{"compound": "Mo₂RhNi", "space_group": "Pmmm, No. 47", "method": "r2SCAN+rVV10", "mean density of states in a window of roughly ±0.4 eV centred on E_F [states/eV per atom]": 0.767}
{"compound": "TiCrAl6", "space_group": "P4/mmm", "system": "neutral Al-on-Ti antisite, 32-atom cell, from the pure elements", "method": "PET-OMat-S (machine-learned potential)", "energy of formation [eV]": 2.4}
{"compound": "MgSc5Pt4", "space_group": "P4/mmm", "method": "DFT-PBEsol", "remark": "doubtful", "mean density of states in a window of roughly ±0.2 eV centred on E_F [states/eV per atom]": 0.682}
{"compound": "Bi₄Se₃O₄", "space_group": "Amm2, No. 38", "method": "SCAN+rVV10", "electron band mass [m_e]": 0.42}
{"compound": "Hf5Zn2Ga", "space_group": "I4/mmm", "method": "DFT (LDA)", "mean density of states in a window of roughly ±0.4 eV centred on E_F [states/eV per atom]": 0.810}
{"compound": "ordered Si₁.₅Ge₀.₅C", "space_group": "P2, No. 3", "method": "optB88-vdW", "remark": "doubtful: the average over energy may be far from the value at the Fermi level itself, and can even change the other way", "mean density of states in a window of roughly ±0.4 eV centred on E_F [states/eV per atom]": 0.097}
{"compound": "Ta₅W₃", "space_group": "R32, No. 155", "method": "WC", "remark": "doubtful: it includes the strain energy of another functional's geometry", "ΔH_mix from the Pm-3n end members W and Ta [meV atom⁻¹]": 11.46}
{"compound": "Ta₃Te₄", "space_group": "P6₃/m, No. 176", "method": "DFT-HSE06", "remark": "doubtful: it includes the strain energy of another functional's geometry", "formation energy from the elements [eV per atom]": -0.4}
{"compound": "Sc5Si2Bi", "space_group": "Fmmm", "system": "neutral Bi vacancy, 32-atom cell", "method": "DFT-PBEsol", "mean density of states in a window of roughly ±0.4 eV centred on E_F [states/eV per atom]": 1.264}
{"compound": "CaLa₂CBi", "space_group": "P4/mmm, No. 123", "system": "neutral Bi vacancy, cell size N_atoms = 30", "method": "DFT-HSE06", "mean density of states in a window of roughly ±0.4 eV centred on E_F [states/eV per atom]": 0.487}
{"compound": "PtNi₃", "space_group": "P6₃/mmc, No. 194", "system": "Mn atom occupying a Ni lattice site, 1 out of 18", "method": "DFT-PBEsol", "substitution energy [eV]": -0.5}
{"compound": "KFeAlH₆", "space_group": "C2, No. 5", "method": "DFT-r2SCAN", "volume per atom [Å3/atom]": 10}